Formula, Symmetry, Case, Theory, Remark, Formation enthalpy [eV]
Ag2GaAlSe4, I-4, "neutral Ag-on-Ga antisite, 32-atom cell, from the pure elements", LDA, doubtful: it includes the strain energy of another functional's geometry, 2.6
Sc6P2S3O, "P-1, triclinic", "neutral vacant Sc site (next to 3 P and 3 S), 36-atom cell, from the pure elements", HSE06, doubtful: it includes the strain energy of another functional's geometry, 2.6
Y5Ni2Sn, "Fmmm, orthorhombic", "neutral vacant Sn site, 32-atom cell, from the pure elements", TM, doubtful: it includes the strain energy of another functional's geometry, 3.2
SiO2, P1, "neutral Si vacancy (site 3 of 3), 48-atom cell, O-rich", r2SCAN+rVV10, -, 3.6
Zr5Sn3N, P63/mcm, "neutral Zr vacancy (8-fold site), 36-atom cell, from the pure elements", r2SCAN, -, 1.9
PbCd2Se3, "C2/c, monoclinic", "neutral vacant Se site (site 2 of 2), 36-atom cell, from the pure elements", r2SCAN, doubtful, 2.6
Sr3ScIn12, "P4/mmm, tetragonal", "neutral In-on-Sr antisite defect (site 1 of 2), 32-atom cell, from the pure elements", PET-OMat-S (machine-learned potential), -, 1.3
YZrB4, "P6/mmm, hexagonal", "neutral vacant B site, 24-atom cell, from the pure elements", HSE06, doubtful: it includes the strain energy of another functional's geometry, 3.7
ZnC, "P-3m1, trigonal", "neutral vacant C site, 36-atom cell, C-rich", PET-OMAD-S (machine-learned potential), doubtful: it includes the strain energy of another functional's geometry, 6.5
Rb5AgSb2, R-3m, "neutral Sb vacancy, 32-atom cell, from the pure elements", HSE06, doubtful: it includes the strain energy of another functional's geometry, 3.1
CrZrCN, R3m, "neutral H interstitial, 28-atom cell, from the pure elements", PBEsol, not the ground state; doubtful, 0.7
Co3Pt4Ni, "I4/mmm, tetragonal", "neutral Ni-on-Co antisite defect (next to 4 Ni and 8 Pt), 32-atom cell, from the pure elements", r2SCAN+rVV10, -, 0.0
Zr3In, P63/mmc, "neutral In-on-Zr antisite (site 2 of 2), 32-atom cell, Zr-rich", PBEsol, -, 1.3
In5AlAs6, P31m, "neutral As vacancy (site 3 of 3), 36-atom cell, from the pure elements", LDA, doubtful: it includes the strain energy of another functional's geometry, 2.6
Mg2PtGaO6, "R3, rhombohedral", "neutral Ga-on-Pt antisite defect, 40-atom cell, from the pure elements", HSE06, doubtful: it includes the strain energy of another functional's geometry, -1.5
Sr3NbTi2O9, "P-3m1, trigonal", "neutral vacant O site (next to 2 Ti), 30-atom cell, from the pure elements", GAM, -, 5.4
V2CS, R-3m, "neutral C vacancy, 28-atom cell, from the pure elements", r2SCAN, -, 2.2
MgY2N, "P63/mmc, hexagonal", "neutral Y-on-Mg antisite defect, 32-atom cell, from the pure elements", HSE06, doubtful: it includes the strain energy of another functional's geometry, 0.0
Ba3SrAu4, Im-3m, "neutral Sr vacancy, 32-atom cell, from the pure elements", HSE06, doubtful: it includes the strain energy of another functional's geometry, 1.3
LaH2Cl, -, "neutral vacant La site in a sheet, 72-atom cell, from the pure elements", HSE06, doubtful: it includes the strain energy of another functional's geometry, 9.5
K2PbSSe, "P-1, triclinic", "neutral vacant Se site, 30-atom cell, from the pure elements", SevenNet-0+D3(BJ) (machine-learned potential), doubtful: it relaxed to a cell whose proportions differ from the given one's by over 8%, 1.4
Ta2MoGe2Si4, "C2, monoclinic", "neutral vacant Si site (next to 3 Mo, 5 Si and 2 Ta), 27-atom cell, from the pure elements", PBEsol, -, 2.1
Pt4Au5, I4/mmm, "neutral H interstitial, 27-atom cell, Pt-rich", r2SCAN+rVV10+SOC, doubtful: it includes the strain energy of another functional's geometry, 0.3
MgLaAu4Zn2, R-3m, "neutral La vacancy, 32-atom cell, from the pure elements", LDA, doubtful: it includes the strain energy of another functional's geometry, 4.6